Computed values

[r2SCAN meta-GGA] orthorhombic Cu5As (Cmmm, no. 65): real part of the dielectric constant at a wavelength of 633 nm = -6.7, optical dielectric constant (imaginary part, 633 nm) = 13
[r2SCAN meta-GGA] tetragonal Y2RhPt3Al4 (P-4m2, no. 115): real part of the dielectric constant at a wavelength of 633 nm = -6.4, optical dielectric constant (imaginary part, 633 nm) = 16
[r2SCAN meta-GGA] orthorhombic Ca3Mg2Pt3In (Amm2, no. 38): real part of the dielectric constant at a wavelength of 633 nm = -9.4, optical dielectric constant (imaginary part, 633 nm) = 16
[r2SCAN meta-GGA] TiV2Au (P42/mmc): real part of the dielectric constant at a wavelength of 633 nm = -1.2, optical dielectric constant (imaginary part, 633 nm) = 28
[r2SCAN meta-GGA] tetragonal Nb3B2 (P4/mbm, no. 127): real part of the dielectric constant at a wavelength of 633 nm = 3.8, optical dielectric constant (imaginary part, 633 nm) = 25
[r2SCAN meta-GGA] hexagonal TaPt3 (P63/mmc, no. 194): real part of the dielectric constant at a wavelength of 633 nm = 8.3, optical dielectric constant (imaginary part, 633 nm) = 24
[r2SCAN meta-GGA] rhombohedral ScZrB24 (R-3m, no. 166): real part of the dielectric constant at a wavelength of 633 nm = 4.0, optical dielectric constant (imaginary part, 633 nm) = 3.1
[r2SCAN meta-GGA] orthorhombic Zr2As (Pnma, no. 62): real part of the dielectric constant at a wavelength of 633 nm = 1.6, optical dielectric constant (imaginary part, 633 nm) = 19